DFT results

r2SCAN run on BaSr3Au8Al4Sn4 (space group I4mm, #107) finished: excess enthalpy over a mechanical mixture of P4/nmm BaAu2AlSn and P4/nmm SrAu2AlSn = 0.534 meV/atom